Relaxed structures from a DFT study of Te on Si's site at the perfect screw dislocation in Si (Fd-3m)

They can include metastable forms and reference structures, such as a clean host or a free molecule. Learned potentials proposed many of the starting structures, and made any amorphous part.

The defect in the dipole's cell (Si575Te, charge +2), relaxed in r2SCAN:
576
Lattice="20.3435 -18.8596 1.9249 19.8426 18.8596 -1.9245 0 0 15.3992" pbc="T T T"
Si 28.892 9.823 -0.961
Si 13.285 8.963 -0.688
Si 26.656 9.089 -0.739
Si 13.278 6.608 -0.624
Si 15.503 9.772 -0.551
Si 24.412 13.012 -0.576
Si 17.759 5.88 -0.459
Si 24.431 5.962 -0.544
Si 19.976 6.689 -0.451
Si 19.971 9.045 -0.493
Si 22.192 9.85 -0.536
Si 15.506 12.13 -0.519
Si 22.189 12.208 -0.484
Si 17.723 12.934 -0.444
Si 17.785 3.526 -0.32
Si 17.704 15.288 -0.314
Si 19.914 16.106 -0.293
Si 15.73 0.366 -0.026
Si 39.067 0.387 0.006
Si 19.853 18.456 -0.047
Si 13.567 -0.452 0.051
Si 5.597 0.44 0.08
Si 28.814 0.567 0.182
Si 24.641 -3.514 0.394
Si 13.502 -2.81 0.361
Si 5.486 2.784 0.358
Si 34.537 3.475 0.381
Si 32.319 2.651 0.489
Si 11.318 -3.7 0.644
Si 26.858 -2.705 0.553
Si 7.717 3.506 0.609
Si 11.307 -6.018 0.717
Si 7.71 5.88 0.706
Si 29.15 -6.682 0.84
Si 30.021 6.685 0.834
Si 29.144 -9.046 0.923
Si 30.024 9.042 0.916
Si 9.055 -6.679 1.042
Si 9.928 9.009 0.975
Si 9.925 6.646 1.053
Si 31.362 -5.908 1.187
Si 27.764 3.719 1.21
Si 27.766 6.035 1.158
Si 12.162 9.756 1.193
Si 25.545 9.855 1.237
Si 31.36 -3.532 1.272
Si 14.407 5.845 1.348
Si 25.545 12.219 1.3
Si 6.763 -2.663 1.378
Si 12.201 2.677 1.351
Si 16.628 6.648 1.44
Si 23.317 6.716 1.403
Si 16.625 9.004 1.391
Si 23.317 9.073 1.373
Si 18.844 9.809 1.432
Si 14.382 12.911 1.394
Si 4.545 -3.485 1.499
Si 33.589 -2.804 1.529
Si 25.556 2.897 1.5
Si 14.421 3.487 1.494
Si 21.098 5.913 1.482
Si 18.839 12.164 1.475
Si 21.056 12.97 1.464
Si 10.284 -0.549 1.603
Si 25.391 0.56 1.619
Si 18.906 2.739 1.639
Si 21.113 3.558 1.612
Si 21.029 15.324 1.604
Si 33.486 -0.459 1.794
Si 23.304 -0.389 1.926
Si 2.199 0.416 1.905
Si 12.403 0.354 1.885
Si 18.979 0.39 1.905
Si 35.708 0.361 1.903
Si 16.774 -0.431 1.956
Si 6.676 -0.339 2.027
Si 19.16 -16.122 2.177
Si 21.37 -15.307 2.2
Si 21.271 -3.541 2.216
Si 16.828 -2.783 2.189
Si 21.347 -12.953 2.332
Si 19.085 -6.701 2.341
Si 14.616 -3.588 2.292
Si 23.491 -2.733 2.253
Si 35.659 2.704 2.259
Si 4.362 3.572 2.285
Si 16.885 -12.218 2.37
Si 23.566 -12.153 2.409
Si 16.875 -9.86 2.422
Si 23.563 -9.796 2.443
Si 19.097 -9.058 2.382
Si 14.631 -5.942 2.42
Si 21.306 -5.897 2.352
Si 14.661 -13.022 2.457
Si 25.788 -6.638 2.519
Si 10.153 -2.772 2.511
Si 31.18 3.495 2.536
Si 12.417 -9.085 2.619
Si 25.784 -8.994 2.582
Si 12.416 -6.738 2.629
Si 28.064 -3.525 2.58
Si 29.062 0.661 2.649
Si 28.032 -5.896 2.715
Si 8.813 2.866 2.656
Si 31.155 5.862 2.685
Si 8.71 0.561 2.932
Si 28.893 9.833 2.897
Si 7.934 -5.864 3.034
Si 11.059 5.846 3.046
Si 32.513 -6.753 3.109
Si 28.911 2.929 3.066
Si 26.662 9.081 3.142
Si 7.946 -3.496 3.154
Si 30.262 -2.784 3.225
Si 11.06 3.481 3.185
Si 13.282 6.633 3.232
Si 26.661 6.723 3.151
Si 13.278 8.995 3.168
Si 24.436 5.948 3.329
Si 15.504 9.78 3.3
Si 22.189 9.843 3.312
Si 15.5 12.136 3.331
Si 24.408 13.002 3.263
Si 34.718 -3.593 3.446
Si 17.752 5.872 3.388
Si 19.971 6.682 3.397
Si 19.968 9.038 3.355
Si 22.187 12.2 3.362
Si 17.717 12.941 3.407
Si 3.395 -2.717 3.481
Si 15.559 2.699 3.476
Si 17.773 3.516 3.527
Si 24.433 3.591 3.456
Si 17.696 15.297 3.539
Si 36.929 -2.785 3.55
Si 22.226 2.781 3.562
Si 19.907 16.109 3.562
Te 26.783 -0.341 3.712
Si 3.242 -0.378 3.82
Si 36.878 -0.433 3.779
Si 15.601 0.357 3.831
Si 22.268 0.434 3.835
Si 32.523 0.36 3.845
Si 39.084 0.385 3.832
Si 19.834 18.458 3.827
Si 13.376 -0.46 3.932
Si 20.085 -0.405 3.86
Si 5.407 0.435 3.899
Si 22.495 -16.095 4.099
Si 18.034 -15.345 4.135
Si 17.944 -3.572 4.129
Si 20.155 -2.756 4.111
Si 30.412 -0.569 4.132
Si 13.488 -2.803 4.21
Si 5.473 2.793 4.21
Si 34.523 3.489 4.245
Si 18.006 -12.989 4.275
Si 24.687 -12.935 4.337
Si 20.227 -12.184 4.267
Si 20.216 -9.827 4.31
Si 15.752 -6.727 4.333
Si 22.423 -6.671 4.306
Si 17.97 -5.926 4.259
Si 24.582 -3.523 4.264
Si 13.546 -12.238 4.429
Si 15.758 -9.083 4.363
Si 22.44 -9.03 4.354
Si 24.655 -5.889 4.41
Si 26.864 -2.956 4.448
Si 32.3 2.681 4.382
Si 26.91 -12.156 4.509
Si 13.538 -9.885 4.498
Si 26.91 -9.802 4.524
Si 11.256 -3.525 4.458
Si 7.657 3.682 4.496
Si 11.265 -5.899 4.554
Si 7.67 6.001 4.572
Si 29.157 -6.703 4.706
Si 30.02 6.652 4.682
Si 29.142 -9.06 4.773
Si 9.933 9.017 4.83
Si 30.018 9.017 4.76
Si 9.05 -6.663 4.901
Si 9.922 6.66 4.899
Si 31.406 -6.032 5.022
Si 27.802 5.887 5.027
Si 31.424 -3.713 5.095
Si 27.816 3.505 5.138
Si 12.16 9.771 5.071
Si 25.529 9.877 5.085
Si 6.773 -2.695 5.198
Si 12.212 2.648 5.229
Si 14.407 5.832 5.195
Si 16.626 9.001 5.239
Si 23.311 9.075 5.223
Si 25.531 12.231 5.153
Si 4.551 -3.501 5.337
Si 14.43 3.47 5.348
Si 21.09 5.915 5.332
Si 16.628 6.643 5.291
Si 23.307 6.718 5.257
Si 18.847 9.808 5.28
Si 18.843 12.165 5.321
Si 14.386 12.912 5.253
Si 21.063 12.974 5.311
Si 33.606 -2.813 5.377
Si 25.57 2.819 5.386
Si 21.04 15.33 5.449
Si 8.691 0.531 5.452
Si 18.896 2.74 5.486
Si 21.105 3.561 5.468
Si 33.672 -0.455 5.688
Si 6.572 -0.372 5.732
Si 18.959 0.389 5.734
Si 16.771 -0.436 5.76
Si 23.378 -0.4 5.78
Si 2.198 0.414 5.804
Si 35.836 0.362 5.763
Si 12.299 0.323 5.878
Si 25.541 0.505 5.873
Si 19.166 -16.126 6.022
Si 21.378 -15.317 6.046
Si 16.82 -2.786 6.029
Si 14.61 -3.596 6.136
Si 21.266 -3.543 6.073
Si 23.482 -2.737 6.146
Si 35.677 2.702 6.101
Si 4.358 3.57 6.141
Si 21.351 -12.962 6.181
Si 16.883 -12.213 6.223
Si 19.096 -9.056 6.235
Si 19.083 -6.7 6.195
Si 21.303 -5.898 6.21
Si 14.661 -13.014 6.321
Si 23.571 -12.163 6.259
Si 16.874 -9.857 6.276
Si 23.56 -9.808 6.294
Si 14.629 -5.95 6.261
Si 12.407 -9.09 6.442
Si 25.789 -9.037 6.43
Si 12.405 -6.732 6.431
Si 25.78 -6.677 6.378
Si 8.821 2.752 6.363
Si 31.129 3.486 6.429
Si 28.042 -3.569 6.502
Si 10.163 -2.882 6.505
Si 31.137 5.855 6.549
Si 28.015 -5.932 6.574
Si 30.363 -0.582 6.667
Si 28.89 9.817 6.74
Si 10.266 -0.577 6.782
Si 7.917 -5.86 6.893
Si 30.284 -2.892 6.941
Si 11.042 5.842 6.89
Si 32.509 -6.734 7.01
Si 7.915 -3.495 7.033
Si 11.028 3.475 7.008
Si 26.651 6.728 6.954
Si 13.285 8.963 7.013
Si 26.656 9.078 6.961
Si 28.924 2.761 7.08
Si 13.278 6.608 7.076
Si 15.503 9.772 7.149
Si 24.411 13.012 7.123
Si 17.759 5.879 7.241
Si 24.434 5.94 7.168
Si 19.971 9.044 7.207
Si 22.192 9.85 7.164
Si 15.506 12.129 7.181
Si 22.188 12.208 7.215
Si 34.715 -3.595 7.303
Si 3.415 -2.719 7.323
Si 15.576 2.706 7.335
Si 24.432 3.584 7.314
Si 19.975 6.688 7.252
Si 17.723 12.934 7.255
Si 36.924 -2.783 7.411
Si 22.223 2.772 7.406
Si 17.784 3.526 7.383
Si 17.704 15.289 7.386
Si 19.914 16.106 7.407
Si 32.402 0.326 7.556
Si 13.567 -0.453 7.75
Si 3.373 -0.376 7.678
Si 20.053 -0.408 7.695
Si 36.879 -0.434 7.678
Si 15.731 0.365 7.674
Si 22.251 0.422 7.67
Si 39.066 0.387 7.705
Si 19.853 18.457 7.652
Si 26.684 -0.395 7.766
Si 5.597 0.44 7.78
Si 22.489 -16.093 7.96
Si 18.044 -15.339 7.98
Si 17.931 -3.569 7.978
Si 20.141 -2.757 7.962
Si 28.794 0.541 7.989
Si 18.012 -12.986 8.122
Si 20.231 -12.183 8.113
Si 17.96 -5.925 8.11
Si 24.632 -3.523 8.119
Si 13.502 -2.812 8.06
Si 5.486 2.784 8.058
Si 34.531 3.473 8.083
Si 24.688 -12.935 8.197
Si 20.219 -9.828 8.158
Si 15.75 -9.083 8.215
Si 22.44 -9.029 8.203
Si 15.741 -6.726 8.185
Si 22.428 -6.673 8.157
Si 32.312 2.65 8.204
Si 13.527 -12.229 8.284
Si 13.522 -9.864 8.347
Si 24.652 -5.88 8.256
Si 11.317 -3.702 8.343
Si 26.851 -2.723 8.281
Si 7.718 3.504 8.309
Si 26.904 -12.139 8.409
Si 26.908 -9.79 8.406
Si 11.306 -6.021 8.417
Si 7.711 5.878 8.407
Si 30.016 6.676 8.54
Si 29.147 -9.057 8.63
Si 29.156 -6.697 8.567
Si 30.022 9.034 8.617
Si 9.054 -6.684 8.741
Si 9.929 9.006 8.682
Si 9.926 6.644 8.756
Si 31.367 -5.912 8.889
Si 27.749 3.694 8.938
Si 27.764 6.013 8.865
Si 12.163 9.755 8.895
Si 25.545 9.854 8.934
Si 31.369 -3.538 8.988
Si 14.407 5.845 9.048
Si 25.545 12.218 8.998
Si 6.763 -2.663 9.077
Si 12.202 2.677 9.051
Si 16.628 6.648 9.14
Si 23.317 6.715 9.104
Si 16.625 9.004 9.09
Si 23.317 9.073 9.07
Si 18.844 9.809 9.132
Si 14.384 12.91 9.095
Si 4.545 -3.485 9.199
Si 33.596 -2.805 9.231
Si 25.566 2.803 9.232
Si 14.421 3.487 9.194
Si 21.099 5.91 9.182
Si 18.839 12.164 9.175
Si 21.055 12.972 9.163
Si 10.285 -0.549 9.303
Si 18.906 2.738 9.341
Si 21.115 3.554 9.321
Si 21.029 15.325 9.303
Si 33.486 -0.46 9.5
Si 23.327 -0.388 9.63
Si 2.2 0.417 9.604
Si 12.404 0.354 9.585
Si 18.975 0.389 9.616
Si 25.485 0.447 9.566
Si 35.709 0.362 9.603
Si 16.772 -0.433 9.66
Si 6.676 -0.339 9.727
Si 19.159 -16.122 9.876
Si 21.37 -15.307 9.9
Si 21.268 -3.546 9.918
Si 16.826 -2.785 9.891
Si 21.347 -12.953 10.032
Si 19.082 -6.704 10.041
Si 14.614 -3.59 9.992
Si 23.477 -2.729 9.972
Si 35.661 2.704 9.958
Si 4.362 3.573 9.984
Si 16.882 -12.22 10.07
Si 23.565 -12.153 10.109
Si 16.872 -9.863 10.123
Si 23.563 -9.796 10.144
Si 19.094 -9.06 10.082
Si 14.63 -5.944 10.121
Si 21.3 -5.9 10.056
Si 14.659 -13.024 10.159
Si 25.788 -6.638 10.225
Si 10.154 -2.773 10.211
Si 31.159 3.488 10.245
Si 12.414 -9.088 10.32
Si 25.783 -8.993 10.284
Si 12.415 -6.74 10.329
Si 28.047 -3.509 10.313
Si 28.026 -5.877 10.416
Si 8.813 2.866 10.356
Si 31.155 5.853 10.387
Si 28.81 0.565 10.51
Si 8.71 0.56 10.632
Si 28.893 9.835 10.596
Si 7.934 -5.865 10.733
Si 11.059 5.845 10.748
Si 32.515 -6.754 10.813
Si 28.912 2.873 10.77
Si 26.658 6.729 10.846
Si 26.662 9.084 10.839
Si 7.946 -3.496 10.853
Si 30.257 -2.779 10.925
Si 11.06 3.48 10.886
Si 13.282 6.633 10.933
Si 13.279 8.995 10.869
Si 24.437 5.944 11.024
Si 15.504 9.78 11
Si 22.188 9.846 11.008
Si 15.5 12.136 11.031
Si 24.408 13.002 10.961
Si 34.72 -3.594 11.149
Si 24.446 3.59 11.15
Si 17.752 5.872 11.088
Si 19.97 6.683 11.096
Si 19.968 9.039 11.054
Si 22.186 12.202 11.06
Si 17.718 12.942 11.108
Si 3.395 -2.717 11.181
Si 15.559 2.699 11.176
Si 17.773 3.517 11.227
Si 17.696 15.297 11.24
Si 36.93 -2.785 11.251
Si 22.24 2.772 11.263
Si 19.907 16.109 11.263
Si 26.78 -0.346 11.413
Si 3.242 -0.377 11.519
Si 36.881 -0.432 11.478
Si 15.6 0.357 11.534
Si 22.283 0.422 11.538
Si 32.515 0.361 11.543
Si 39.086 0.386 11.531
Si 19.834 18.458 11.527
Si 13.377 -0.46 11.633
Si 20.095 -0.404 11.564
Si 5.407 0.436 11.598
Si 22.495 -16.094 11.799
Si 18.035 -15.344 11.835
Si 17.946 -3.571 11.83
Si 20.156 -2.755 11.811
Si 30.401 -0.554 11.809
Si 13.488 -2.803 11.91
Si 5.473 2.794 11.91
Si 34.528 3.492 11.944
Si 18.007 -12.988 11.974
Si 24.687 -12.934 12.036
Si 20.228 -12.182 11.966
Si 20.218 -9.825 12.009
Si 15.752 -6.727 12.033
Si 22.434 -6.663 12.004
Si 17.97 -5.925 11.96
Si 24.635 -3.494 11.952
Si 13.542 -12.239 12.13
Si 15.757 -9.083 12.063
Si 22.441 -9.022 12.053
Si 24.657 -5.857 12.102
Si 26.853 -2.669 12.078
Si 32.308 2.684 12.074
Si 26.91 -12.155 12.209
Si 13.539 -9.886 12.198
Si 26.911 -9.801 12.224
Si 11.257 -3.524 12.158
Si 7.657 3.683 12.196
Si 11.266 -5.898 12.253
Si 7.67 6.001 12.271
Si 29.15 -6.691 12.404
Si 30.023 6.662 12.377
Si 29.139 -9.05 12.473
Si 9.931 9.02 12.526
Si 30.021 9.024 12.459
Si 9.05 -6.663 12.6
Si 9.921 6.662 12.599
Si 31.403 -6.028 12.721
Si 27.805 5.906 12.721
Si 31.419 -3.709 12.793
Si 27.807 3.535 12.802
Si 12.159 9.773 12.771
Si 25.529 9.882 12.782
Si 6.773 -2.695 12.897
Si 12.212 2.647 12.929
Si 14.407 5.832 12.895
Si 23.304 6.728 12.944
Si 16.626 9.001 12.939
Si 23.309 9.082 12.919
Si 25.53 12.233 12.851
Si 4.552 -3.501 13.035
Si 14.43 3.47 13.048
Si 21.091 5.916 13.03
Si 16.628 6.643 12.99
Si 18.847 9.808 12.98
Si 18.844 12.165 13.021
Si 14.384 12.912 12.953
Si 21.063 12.974 13.011
Si 33.602 -2.813 13.076
Si 25.582 2.802 13.07
Si 21.041 15.33 13.149
Si 8.69 0.531 13.152
Si 18.899 2.74 13.184
Si 21.108 3.561 13.158
Si 25.685 0.455 13.34
Si 33.677 -0.454 13.376
Si 6.571 -0.372 13.432
Si 18.962 0.389 13.432
Si 16.774 -0.434 13.461
Si 23.463 -0.375 13.462
Si 2.198 0.415 13.504
Si 35.839 0.363 13.461
Si 12.299 0.323 13.579
Si 19.168 -16.125 13.721
Si 21.379 -15.315 13.746
Si 16.822 -2.784 13.73
Si 14.612 -3.594 13.836
Si 21.284 -3.533 13.768
Si 23.499 -2.716 13.817
Si 35.682 2.703 13.798
Si 4.358 3.572 13.84
Si 21.353 -12.959 13.88
Si 16.886 -12.21 13.923
Si 19.099 -9.051 13.934
Si 19.09 -6.695 13.894
Si 21.31 -5.889 13.905
Si 14.665 -13.011 14.018
Si 23.572 -12.158 13.959
Si 16.877 -9.853 13.975
Si 23.564 -9.802 13.991
Si 14.631 -5.947 13.961
Si 12.409 -9.085 14.141
Si 25.791 -9.023 14.125
Si 12.408 -6.729 14.13
Si 25.786 -6.661 14.062
Si 28.014 -3.506 14.119
Si 8.821 2.752 14.062
Si 31.142 3.499 14.114
Si 10.163 -2.882 14.204
Si 31.142 5.866 14.243
Si 28.009 -5.875 14.255
Si 30.392 -0.589 14.314
Si 10.265 -0.577 14.482
Si 7.918 -5.858 14.591
Si 30.261 -2.888 14.63
Si 11.042 5.843 14.588
Si 26.651 6.743 14.645
Si 32.507 -6.732 14.707
Si 7.916 -3.494 14.732
Si 28.928 2.8 14.737
Si 11.028 3.476 14.707
Si 34.713 -3.594 15.001
Si 3.416 -2.719 15.023
Si 15.576 2.707 15.034
Si 24.425 3.614 14.959
Si 36.922 -2.783 15.111
Si 22.227 2.78 15.1
Si 32.408 0.326 15.246
Si 22.278 0.426 15.325
Si 3.372 -0.376 15.378
Si 20.072 -0.403 15.388
Si 26.701 -0.382 15.37
Si 36.879 -0.434 15.376
Si 22.489 -16.092 15.66
Si 18.047 -15.337 15.679
Si 17.939 -3.565 15.677
Si 20.152 -2.752 15.653
Si 18.015 -12.984 15.821
Si 20.233 -12.18 15.812
Si 17.965 -5.92 15.808
Si 24.689 -12.933 15.895
Si 20.222 -9.825 15.856
Si 15.754 -9.079 15.914
Si 22.443 -9.024 15.901
Si 15.745 -6.722 15.884
Si 22.435 -6.667 15.852
Si 24.659 -5.872 15.946
Si 13.532 -12.222 15.981
Si 13.526 -9.859 16.045
Si 26.904 -12.135 16.107
Si 26.908 -9.784 16.099
